DFT results

Task: estimate the DFT (LDA) result for intermetallic NiZn3 in I4/mmm, No. 139 (using the NiAu3 cell parameters).
Answer: magnetic moment 0.00 μB/atom